Computed values

At the harmonic transition-state theory on RPBE//rev-vdW-DF2 level, cyclo[C(C(CH2)(CH3))CHCHC(CH3)CHCH]* + O* → cyclo[C(C(CH)(CH3))CHCHC(CH3)CHCH]* + OH* on Ru(10-11) shows a lg(kf/s⁻¹) at 200 °C, site-normalised, unit coverages of -0.4, a lg(kf/s⁻¹) at 300 °C, site-normalised, unit coverages of 2.0, a lg(kf/s⁻¹) at 400 °C, site-normalised, unit coverages of 3.7 and a log10 of the site-normalized backward rate constant in s⁻¹ at unit coverages, 300 °C of 4.8.
At the r2SCAN on r2SCAN+rVV10 geometries level, a Ta atom (in Cl3H3HfO4Ta; bonded to 4 O, and to O of the surface) of the adsorbed product of the step Ta-O-H* + HfCl4 → Ta-O-HfCl3* + HCl (earlier: TaCl5 binds at O-H and loses Cl as HCl, then H2O replaces the grafted group's Cl with OH, releasing HCl (four times)) on α-cristobalite SiO2(101) with 4.9 single silanols per nm² (coverage 0.61 per nm²) (remark: the product may have lower forms) shows a ground-state q_Bader(Ta) of 2.92 e, a Bader charge of Ta with the core hole (hole charge included) of 2.82 e and a ΔN_Bader of the adsorbate (core-hole state minus ground state, overestimates charge transfer) of 0.30.
At the RPBE-D3//r2SCAN+rVV10 level, atomic H adsorbed on Si(111), with one OH on each top Si atom (coverage 0.87 per nm²) (remark: not checked against measurements; an idealized termination; a bond of the surface opens) shows an adsorption energy (negative if bound) of -1.09 eV and an energy of adsorption from half an isolated H2 molecule of 1.20 eV.
At the rev-vdW-DF2 level, subsurface oxygen occupying an interstitial position in Si-terminated CoSi2(111) (oxygen overlayer of 4.0 atoms/nm² (2 per cell), most loosely bound atom at its most stable interstitial site within a depth of 2.58 Å, others left adsorbed) (remark: this method missed its lab check on pure metals; the thin clean slab is slightly more stable with its upper planes slid) shows an E − E(O on surface) of 1.45 eV.
At the RPBE//rev-vdW-DF2 level, the reaction Ta((CH3)3CN)(N(CH3)2)3* → Ta((CH3)3CN)(CH3NCH2)(N(CH3)2)2* + H* on Si-terminated TaSi2(10-12) shows a transition-state energy referenced to the vapor-phase reactant of 1.86 eV.
At the DFT-HSE06 level, a C atom (bonded to 4 Si at 1.87 to 1.90 Å; 2.2 Å into the 4H-SiC from the interface) in a stack of 4H-SiC(11-20) surface covered with nitrided SiO2 (remark: one small model of the interface) shows a net charge on C from ground-state IAO population analysis of -1.09 e.
According to CCSD(T)//ωB97X-D3(BJ), the gas-phase dissociative ionization e⁻ + In(OSiH3) → In + SiH3O⁺ (rearranged) + 2 e⁻ (remark: not checked against measurements) has a 0 K thermochemical limit for the reaction of 10.66 eV.
At the ωB97M-V without VV10//ωB97X-D3(BJ) level, gaseous SnCl4(NMe3) (name: tetrachloro(trimethylamine)tin) shows a dipole moment μ of 7.00 D.
At the r2SCAN+rVV10 level, the reaction O-H* + HfCp2Cl2 → O-Hf(C5H5)2Cl* + HCl (HfCp2Cl2 = dichlorobis(cyclopentadienyl)hafnium) at a full inhibitor layer of butanethiol (bound by BuSH + OH* → C4H9S* + H2O; 3.3 per nm²), less one molecule per cell, on amorphous HfO2 with 6.7 OH/nm² (slab cell with a surface area of 1.19 nm²) (remark: not checked against measurements; one patch of a glass that a learned potential made) shows an E(separated products) − E(separated reactants) of -0.08 eV.
At the DFT-HSE06 level, a Hf monovacancy (V_Hf) in zircon-type hafnium(IV) silicate (μ_tot(q = +2) = 2 μB, μ_tot(q = +1) = 1 μB, q = +1 in a metastable atomic configuration) (remark: from an extrapolated curve; such values missed their lab check) shows a Franck–Condon relaxation energy in charge state +2 after a vertical transition from charge state +1 of 1.26 eV and a Huang–Rhys factor for lattice relaxation after the charge-state change +1 → +2, evaluated in charge state +2 of 31.
According to rev-vdW-DF2, Cl-doped puckered GeS monolayer, Cl on the S sublattice, free-standing (remark: the same atoms are lower as another defect; such values missed their lab check) has a (+/0) thermodynamic transition level above the valence band edge of 1.10 eV, a donor ionization energy (+/0) of 0.56 eV, an ε(+1/0) − E_vac of -4.06 eV, an acceptor ionization energy (0/−) of 1.11 eV, a (0/−) thermodynamic transition level below the conduction band edge of 0.54 eV and an ε(0/-1) − E_vac of -4.04 eV.
At the HSE06 on r2SCAN geometries level, an O atom (bonded to 2 In and 1 Ga; 2.60 Å from the defect) at interstitial H (charge -1; as H on metal; nearest metals Ga at 1.7 Å, In at 2.0 Å, Ga at 2.7 Å, In at 3.3 Å and In at 3.3 Å) in indium gallium oxide (amorphous, 1 In per 1 Ga) (remark: such values missed their lab check; a learned potential made the glass; usually not the lowest form at this charge) shows a ¹⁷O quadrupolar coupling constant C_Q of 5.00 MHz.
According to PW6B95-D3(BJ)//ωB97X-D3(BJ), the gas-phase addition OsO4 + BH3 → OsH(O)3(BH2O) (remark: not checked against measurements) has a H(products) − H(reactants) at 298 K of -75.9 kJ/mol.
At the ωB97X-D3(BJ) level, gaseous IrS3 (name: iridium trisulfide) shows a Hirshfeld charge of the iridium atom of 0.14 e, a least positive Hirshfeld charge at a single S center of -0.06 e, a most positive Hirshfeld charge on a single S atom of -0.02 e, a spin population (Hirshfeld) of the iridium atom of 0.30, a minimum Hirshfeld spin population on any S atom of -0.45 and a highest sulfur atomic spin population (Hirshfeld) of 0.57.
At the CCSD(T) with measured sublimation enthalpies level, the reaction 2 MoOF4(g) + B2H6(g) → Mo(s) + MoO2F2(g) + 2 BF3(g) + 3 H2(g) shows a ΔrH(298 K) of -6.92 eV.
According to HSE06 on r2SCAN geometries, a Ga atom (bonded to 4 O; 3.42 Å from the defect) at an O vacancy holding one H (charge +1; as H on metal; the missing O was bonded to 1 In and 3 Zn; nearest metals Zn at 1.9 Å, Zn at 1.9 Å, Zn at 2.3 Å, In at 2.4 Å and Ga at 3.6 Å) in InGaZnO4 quenched into the amorphous state at 270 K ps⁻¹ (remark: such values missed their lab check; a learned potential made the glass; the sign means little, as η is near 1) has a C_Q (e²qQ/h) of ⁷¹Ga of -12.5 MHz.
According to DFT-r2SCAN, missing oxygen atom in amorphous In-Ga-Zn oxide with In, Ga and Zn in the atomic ratio 2:3:1 (site-averaged, O coordination: 1 In + 1 Ga + 1 Zn) (remark: a learned potential made the glass; not checked against measurements) has an energy referenced to the average over O sites, charge +2 of 0.01 eV.
At the HSE06 on r2SCAN geometries level, an O atom (bonded to 2 In and 1 Ga at 1.80 to 2.20 Å) in amorphous In-Ga-Zn oxide (In:Ga:Zn = 2:1:1) (defect-free, quenched sample 2) (remark: such values missed their lab check; a learned potential made the glass) shows a ¹⁷O quadrupolar coupling constant C_Q of 5.00 MHz.
According to HISS, an Y–vacancy defect pair (Y_Al–V_Al) in aluminium nitride (μ_tot(q = -1) = 2 μB, μ_tot(q = -2) = 1 μB, q = -1 in a metastable atomic configuration) (remark: from an extrapolated curve; such barriers missed their lab check, and real ones can be far lower) has a classical barrier for hole capture at charge state -2 (configuration-coordinate diagram) of 1.11 eV.
According to transition-state theory on HSE06-D3(BJ)//r2SCAN+rVV10, the reaction Hf(NMe2)4 → Hf(NMe2)3* + NMe2* (Hf(NMe2)4 = tetrakis(dimethylamido)hafnium) at a full inhibitor layer of acetic acid (bound by AcOH + OH* → C2H3O2* + H2O; 5.6 per nm²) on Cu2O(100) with bridging OH at an areal density of 5.6/nm², standing in for copper's native oxide (10 Pa gas pressure, 1.43 nm² cell) (remark: not checked against measurements; a surface atom is drawn up, over an unknown barrier; from a constrained structure, not a true saddle; in the adsorbed product the ligand only bridges to the surface; its electronic state is in doubt; the product can fall back, so it assumes a further step that takes 1 s; with estimated vibrations) has a log10(r_net / s⁻¹) per site at 150 °C, competing reactions neglected of -49.1, a log10(r_net / s⁻¹) per site at 250 °C, competing reactions neglected of -43.5 and a log10(r_net / s⁻¹) per site at 350 °C, competing reactions neglected of -39.6.
According to HSE06 on r2SCAN geometries, an O atom (bonded to 3 In and 1 Zn; 2.99 Å from the defect) at an O vacancy holding one H (charge -1; as H on metal; the missing O was bonded to 3 In; nearest metals In at 1.5 Å, In at 2.1 Å, In at 2.4 Å, Zn at 2.4 Å and In at 3.6 Å) in indium zinc oxide (amorphous, 2 In per 1 Zn) (remark: such values missed their lab check; a learned potential made the glass; it may ionize in a larger cell; metals trap two of the electrons, and in HSE06 such forms are almost never as stable as charge +1; includes a lasting rearrangement of the glass) has a ¹⁷O quadrupolar coupling constant C_Q of 2.34 MHz.
According to transition-state theory on r2SCAN+rVV10, the reaction RuO4 → RuO3* + O* at a full inhibitor layer of butylamine (bound by BuNH2 → C4H10N* + ½ H2; 6.1 per nm²) on pristine Cu(111) (10 Pa gas pressure, 1.48 nm² cell) (remark: not checked against measurements; from a constrained structure, not a true saddle; the adsorbed precursor is ionized, so this holds only at about one per cell; the rate leaves out the wait in a deeper state, so may be far too fast; the top may be a constrained point on the way into the layer; with estimated vibrations) has a log₁₀ of the Arrhenius prefactor for the surface reaction starting from the adsorbed state, in s⁻¹, at 250 °C of 12.1 and a common logarithm of the forward reaction rate coefficient (per second, from the adsorbed state) at 250 °C of -0.4.
At the r2SCAN ΔSCF on r2SCAN+rVV10 geometries level, an O atom (in a molecule with no bond to the surface; bonded to C; accepting 2 H bonds from O) of intact adsorbed acetylacetone (enol) on hydroxyl-covered (0001) face of alpha-Al2O3 bearing 15.3 bridged OH groups per square nanometre (at a coverage of 0.73/nm²) (remark: not checked against measurements) shows an initial-state part of the O 1s shift (relative to O bonded to C in gaseous Hacac) of 0.15 eV.
According to HSE06 on r2SCAN geometries, an O atom (bonded to 4 In at 2.16 to 2.27 Å) in amorphous phase of In-Ga-Zn-O with 10:1:1 cation stoichiometry (defect-free, melt-quenched sample 3) (remark: such values missed their lab check; a learned potential made the glass) has a ¹⁷O quadrupolar coupling constant C_Q of -2.23 MHz.
At the r2SCAN-D4//ωB97X-D3(BJ) level, the dissociative attachment of a free electron to GeF2Cl2 (gas phase, products GeFCl2⁻ and F) (remark: not checked against measurements) shows a 0 K thermochemical limit for the reaction of 1.37 eV.
According to r2SCAN+rVV10 on r2SCAN geometries, one impact of a neutral 8 eV He atom on pristine W(100) (incident along the normal, on a line that passes 0.46 Å from W at the top and 1.80 Å from W 1.5 Å below the top, slab at 0 K, at the moment of the greatest force on the projectile) (remark: not checked against measurements; one trajectory, not a mean) has an E_pot relative to the resting slab plus the isolated projectile of 7.12 eV.
According to PBE0-D3(BJ)//ωB97X-D3(BJ), gaseous MoH(CO) (name: carbonylhydridomolybdenum) (remark: the doublet is spin-contaminated, so the true gap may differ much) has a sextet-to-doublet electronic energy change of 0.62 eV.
According to DFT-PBEsol, randomly placed W atoms on Si sites in WSi2 (I4/mmm) (12.2 per 100 lattice sites, or 18% of the Si sites) (remark: a cell changed shape, which a film might not allow) has a d_min(W–W) of 2.47 angstrom, a shortest W–Si distance of 2.43 angstrom and a d_min(Si–Si) of 2.39 angstrom.
According to RPBE//rev-vdW-DF2, Mo(CH3NCH2)(N(CH3)2) adsorbed on Si-terminated tetragonal MoSi2(112) (remark: the same calculation in rev-vdW-DF2 missed its lab check) has a formation energy w.r.t. Mo(s) + CH4(g) + NH3(g) + H2(g) of 4.01 eV.
At the HSE06 on r2SCAN+rVV10 geometries level, wz-AlN:Zn,Si with 8.33% Zn and 8.33% Si as percentages of all cation sites (-3% biaxially strained (0001) film, disorder represented by a single Al40Zn4Si4N48 SQS, concerted polarization flip through the flat-layered hexagonal structure) shows a calculated band gap (at the transition state) of 4.38 eV.
According to ωB97M-V//ωB97X-D3(BJ), the oxidative addition reaction [Ru(tmm)(CO)2] + Si2H6 → [Ru(SiH3)2(tmm)(CO)2] in the gas phase (tmm: trimethylenemethane) (remark: this method missed its lab check on transition metals' reaction enthalpies; the bond is only partly broken in the product) has a H(products) − H(reactants) at 298 K of -140.7 kJ/mol, a free enthalpy of reaction ΔrG at 100 °C and 1 bar of -71.8 kJ/mol, a free enthalpy of reaction ΔrG at 200 °C and 1 bar of -53.1 kJ/mol, a free enthalpy of reaction ΔrG at 300 °C and 1 bar of -34.4 kJ/mol and a free enthalpy of reaction ΔrG at 400 °C and 1 bar of -15.9 kJ/mol.
At the harmonic transition-state theory on r2SCAN+rVV10//rev-vdW-DF2 level, the dissociation of adsorbed AlH2Cl into adsorbed AlHCl and H on Ir(111) (remark: the same calculation in rev-vdW-DF2 missed its lab check on barriers) shows a log10 of the reactive sticking coefficient at 300 °C of 0.0.